In2TlGaTe4 [I222], -3.6% biaxial strain in the (100) plane by GGA-PBEsol => volume 28 Å³ per atom
Mg2CdSn5O8 [Pm] by MACE-MPA-0+D3(BJ) (machine-learned potential) => volume 17 Å³ per atom
TiNbCu3 [I4mm], +1.5% biaxial strain in the (001) plane by GGA-PBEsol => volume 14 Å³ per atom
hexagonal ordered W0.5Mo0.5Se2 [P-6m2], +2.4% equibiaxial strain in (0001) by DFT-LDA => volume 20 Å³ per atom
hexagonal ordered Ta0.5Nb0.5N [P-6m2], uniaxial [11-20] strain of +3% by PET-OMat-S (machine-learned potential) => volume 11 Å³ per atom
tetragonal SnPbO2 [P4/nmm] by DFT-LDA => volume 18 Å³ per atom
tetragonal ordered PbTe0.5S0.5 [P-4m2] by GGA-PBE => volume 42 Å³ per atom
rhombohedral BaPbOS [R3m], uniaxial [0001] strain of -1% by MACE-MPA-0 (machine-learned potential) => volume 25 Å³ per atom